Computed values

At the PET-OMat-S+D3(BJ) (machine-learned potential) level, an isolated sheet of CdCl2-type anhydrous magnesium chloride (4L) shows a cleaving energy of 0.21 J/m^2.

At the r2SCAN+D3(BJ) level, an isolated sheet of rhombohedral TaVMo$_{2}$O$_{11}$ (R3m) (2L) shows a cleaving energy of 0.58 J/m^2.

At the r2SCAN+D3(BJ) level, an isolated sheet of rhombohedral Bi$_{2}$S$_{2}$Te (R3m) (1-layer slab) shows a cleaving energy of 0.34 J/m^2.

According to r2SCAN+D3(BJ), a sheet of HfSeTe (P21/m) (1 layer) has a cleaving energy of 0.31 J/m^2.

At the r2SCAN+D3(BJ) level, a sheet of Bi2Te3-type In2Te3 (R-3m) (2 layers) shows a cleaving energy of 0.36 J/m^2.

At the r2SCAN+D3(BJ) level, an isolated sheet of monoclinic vanadyl trifluoride (VOF$_{3}$) (P2$_{1}$/c) (2L) shows a cleaving energy of 0.23 J/m^2.

At the r2SCAN+D3(BJ) level, an isolated sheet of monoclinic zirconium triselenide (ZrSe$_{3}$) (P2$_{1}$/m) (2L) shows a cleaving energy of 0.37 J/m^2.

At the MACE-MPA-0+D3(BJ) (machine-learned potential) level, a sheet of InRhBr6 (C2) (1 layer) shows a cleaving energy of 0.19 J/m^2.